Calculations on Ni5Ge [C2/m, #12] with r2SCAN+rVV10 yield a calculated bandgap energy of 0.00 eV.